Simulation summary

[PET-OMat-S+D3(BJ) (machine-learned potential)] WMoSTe2Se [Pm]: formation energy referenced to the Pm phases of WMoSSe3 and WMoSTe3 = -1.046 meV per atom